First-principles data

Q: What does optB88-vdW give for an ordered NbAs0.5P0.5(010) slab [Imm2] (thickness t = 5.1 Å)?
A: The surface energy is 2.6 J m-2.